[r²SCAN+D4] (POCl3)(Cl2) (P21/m): theoretical Eg^dir = 3.40 eV
[r²SCANh] Cs₂Li₂TiS₄ (cesium lithium titanium sulfide) (No. 21): theoretical Eg^dir = 3.56 eV, crystallographic density Dx = 3.05 g/cm3, ΔE vs. competing phases = -24 meV atom⁻¹
[DFT-HSE06] LiMgAs (lithium magnesium arsenide) (No. 129): theoretical Eg^dir = 2.10 eV
[DFT-HSE06] cadmium thiogallate (CdGa₂S₄): theoretical Eg^dir = 3.31 eV; vs expt.: smallest direct gap 3.44 eV (optical absorption)
[r²SCAN0] Ba₂MgF₆ (barium magnesium fluoride) (No. 87): theoretical Eg^dir = 9.96 eV, crystallographic density Dx = 5.11 g/cm3, ΔE vs. competing phases = 64 meV atom⁻¹
[r²SCAN+rVV10] NaCl-type KH: theoretical Eg^dir = 3.82 eV
[r²SCAN+rVV10] K₂LiScBr₆ (potassium lithium scandium bromide) (No. 225): theoretical Eg^dir = 3.36 eV
[r²SCAN+rVV10] Ba₂CuO₂Cl (No. 166): theoretical Eg^dir = 2.54 eV